Calculated properties

Sr2Mg2P3 (space group C2/m), electrons by r²SCAN with spin–orbit coupling (remark: The undoped crystal's own electrons and holes change the coefficient by 10 μV/K or more up to 10¹⁹ per cm³ at 900 K, and the second set's often at heavier doping and lower temperature too. Those values hang on the gap, and on giving electrons and holes the same relaxation time. r2SCAN usually makes a gap too narrow. HSE06 gives these bands a gap of 1.10 eV) → Seebeck coefficient α for a doping density of 1e+21/cm³ at 300 K -9 μV/K
rhombohedral Ba$_6$Mn$_5$O$_{15}$ (space group R32) by r2SCAN → magnon bandwidth 61 meV, maximum spin wave speed c$_{max}$ 16 km s⁻¹
CdO (space group Fm-3m), C on O's site, in the growth that favours it most by r²SCAN with HSE06 band edges (remark: further charges may be stable) → E$_f$(q = +4, E$_F$ = E$_{VBM}$) -0.75 eV
Cr(110)/Nb-terminated NbB$_2$(0001) by r²SCAN+rVV10 (remark: this method failed its lab check) → Young's contact angle 53 degrees
tetragonal zinc silicate (space group I-42d) by r2SCAN → rms atomic displacement of zinc per Cartesian direction at 298 K 0.084 Å, rms atomic displacement of silicon per Cartesian direction at 298 K 0.068 Å, rms atomic displacement of oxygen per Cartesian direction at 298 K 0.085 Å
SrIr4In6 (space group I-42m), 193Ir Mössbauer spectrum by r2SCAN → quadrupole splitting (QS) at the Ir site 3.05 mm/s, zz component of the Ir electric-field-gradient tensor in its principal axis system 19.7 ×10²¹ V/m², EFG asymmetry parameter η at the Ir site 0.14
cubic Cu$_6$CrO$_8$ (space group Pm-3), at 300 K by r²SCAN+U → cubic anharmonic force as a percentage of the harmonic force at classical thermal displacements 17, four-phonon scattering as a percentage of all scattering of heat-carrying phonons 6, coherences' conductivity κ$_C$ as a percentage of total lattice thermal conductivity 5
tetragonal TlAuS$_2$ (space group P4/mbm) by r²SCAN+rVV10 → zz component of the Tl electric-field-gradient tensor in its principal axis system -1.02 ×10²¹ V/m², zz component of the Au electric-field-gradient tensor in its principal axis system 23.6 ×10²¹ V/m², EFG asymmetry parameter η at the Au site 0.39, unsigned quadrupole coupling constant (QCC) of Au 312 MHz, highest NQR transition frequency for Au 160 MHz
LaLuO$_3$(001)/Y$_3$Al$_5$O$_{12}$(110) by r²SCAN+rVV10 → ideal work of separation 2.34 J/m2, dipole potential step across the interface -0.57 eV
AlSiP (space group R3m) by r²SCAN with spin–orbit coupling → conductivity-to-relaxation-time ratio (undoped, a direction, 600 K) 3.1e-05 ×10¹⁸ per Ω m s, intrinsic c-axis conductivity normalised by the relaxation time τ at 600 K 6.3e-06 ×10¹⁸ per Ω m s
orthorhombic Sr$_6$Fe(CN$_2$)$_2$N$_3$ (space group P2$_1$2$_1$2) by r2SCAN → Néel temperature 3.1 K, mean-field critical temperature 35 K, Curie–Weiss θ 35 K, magnon bandwidth 11 meV
beta-zirconium nitride bromide, O replacing N, in the growth that favours it most by r²SCAN+rVV10 with HSE06 band edges (remark: further charges may be stable) → defect formation energy E^f for a mid-gap Fermi level -1.04 eV
Na3Zn2AuO6 (space group C2/m), 197Au Mössbauer spectrum by r2SCAN → quadrupole splitting (QS) at the Au site 0.18 mm/s, zz component of the Au electric-field-gradient tensor in its principal axis system 1.64 ×10²¹ V/m², EFG asymmetry parameter η at the Au site 0.53
orthorhombic NiIrO$_4$ (space group Cmmm) by r2SCAN → Curie–Weiss θ 78 K, smallest spin wave velocity 18 km s⁻¹
Ge$_{0.5}$Ir$_{0.5}$O$_2$ (space group P4$_2$/mnm), random alloy by r2SCAN → ΔE$_f$ -1.34 eV per atom
trigonal BaScCr$_2$O$_8$ (space group P-3m1) by HSE06 → max. abs. magnetic moment per Cr atom (within atomic spheres) 0.77 Bohr magnetons
ilmenite NaBiO3 (space group R-3), holes by HSE06 with spin–orbit coupling (remark: The holes are so heavy that they may hop rather than move in bands, which the calculation assumes) → Seebeck coefficient α for a doping density of 1e+18/cm³ at 300 K 836 μV/K, Seebeck coefficient α for a doping density of 1e+19/cm³ at 300 K 637 μV/K, Seebeck coefficient α for a doping density of 1e+20/cm³ at 300 K 439 μV/K, Seebeck coefficient α for a doping density of 1e+21/cm³ at 300 K 240 μV/K
triclinic ZnAl$_2$Se$_3$S (space group P1) by r2SCAN → RMS atomic displacement (Se, a axis, 298 K) 0.097 Å, √⟨u_b²⟩ of Se at 298 K 0.098 Å, root-mean-square displacement of selenium along the c axis at 298 K 0.099 Å, RMS atomic displacement (S, a axis, 298 K) 0.100 Å, √⟨u_b²⟩ of S at 298 K 0.098 Å, root-mean-square displacement of sulfur along the c axis at 298 K 0.094 Å
monoclinic CuCoMnSe$_3$ (space group P2$_1$/m) by r²SCAN with spin–orbit coupling → magnetic anisotropy constant K 0.15 MJ/m³, E$_{MAE}$ 0.057 meV per magnetic atom
tetragonal Sm$_2$Ti$_2$O$_5$S$_2$ (space group I4/mmm), interstitial H, in the growth that favours it most by r²SCAN with HSE06 band edges (remark: further charges may be stable) → E$_f$(q = +1, E$_F$ = E$_{VBM}$) -0.07 eV
tetragonal Fe$_2$NiIr (space group I4/mmm) by r2SCAN → zz component of the Ir electric-field-gradient tensor in its principal axis system -0.57 ×10²¹ V/m², EFG asymmetry parameter η at the Ir site 0.00, unsigned quadrupole coupling constant (QCC) of Ir 11.3 MHz, highest NQR transition frequency for Ir 5.64 MHz
cubic potassium dodecahydrododecaborate (space group Fm-3), at 600 K by r2SCAN → median mean free path of heat-carrying phonons 2.6 nm, median heat-carrier lifetime 0.94 ps
orthorhombic ScZr$_2$Ir (space group Immm), 193Ir Mössbauer spectrum by r2SCAN → quadrupole splitting (QS) at the Ir site -2.31 mm/s, zz component of the Ir electric-field-gradient tensor in its principal axis system -13.3 ×10²¹ V/m², EFG asymmetry parameter η at the Ir site 0.89
monoclinic Li$_2$AuCd$_2$ (space group C2/m) by r2SCAN → EFG asymmetry parameter η at the Li site 0.02, zz component of the Au electric-field-gradient tensor in its principal axis system 9.35 ×10²¹ V/m², EFG asymmetry parameter η at the Au site 0.00